{"formula": "AgPt6Sn", "sg": "#123", "case": "Mg(Ag), sublattice concentration 1/4", "xc": "HSE06", "substitution energy [eV]": -3.0}
{"formula": "cubic Laves phase Cr2Ta", "case": "Co(Ta), sublattice concentration 1/8", "xc": "MACE-MPA-0 (machine-learned potential)", "substitution energy [eV]": 1.6}
{"formula": "C4Ge3Si", "sg": "#6", "case": "Sn(Si), sublattice concentration 1/4", "xc": "r2SCAN+D3(BJ)", "substitution energy [eV]": 0.8}
{"formula": "SSe5Zn6", "sg": "#25", "case": "In(Zn) (site 3 of 4), sublattice concentration 1/24", "xc": "MS1", "remark": "doubtful: it includes the strain energy of another functional's geometry", "substitution energy [eV]": 1.6}
{"formula": "MoNi4Si9Ti", "sg": "#8", "case": "Co(Ni) (site 4 of 4), sublattice concentration 1/12", "xc": "MACE-MPA-0 (machine-learned potential)", "substitution energy [eV]": -0.5}
{"formula": "Bi2O4Sr", "sg": "#12", "case": "H(O) (site 3 of 4), sublattice concentration 1/16", "xc": "HSE06+D3(BJ)", "remark": "doubtful: it includes the strain energy of another functional's geometry", "substitution energy [eV]": 4.3}
{"formula": "TaWSSe3", "sg": "P-3m1", "case": "I substituting for Se (site 2 of 3), 1 in 18", "xc": "PET-OMAD-S (machine-learned potential)", "remark": "doubtful: it includes the strain energy of another functional's geometry", "substitution energy [eV]": 0.4}
{"formula": "Ga4IrRh2Sr", "sg": "#166", "case": "Ba(Sr), sublattice concentration 1/4", "xc": "HSE06", "substitution energy [eV]": 0.1}